DFT results

Formula  Space group  Functional  Remark  Result
rhombohedral CsKRbLaI$_6$  R3  r2SCAN  -  highest zone-centre vibration of the computed cell 131.3 cm⁻¹; energy of mixing from CsRb2LaI6 and CsK2LaI6 in the R3 structure -1.240 meV/atom
cubic Y$_3$LuO  Pm$\bar{3}$m  SevenNet-l3i5 (machine-learned potential)  doubtful: the result may have an error that comes from the set-up or the analysis  highest zone-centre vibration of the computed cell 301.8 cm⁻¹
rhombohedral copper aluminium disulphide (CuAlS$_2$)  R$\bar{3}$m  PET-OMAD-S (machine-learned potential)  -  highest zone-centre vibration of the computed cell 478.4 cm⁻¹
triclinic AgInBr$_2$I$_2$  P1  r2SCAN  -  highest zone-centre vibration of the computed cell 218.4 cm⁻¹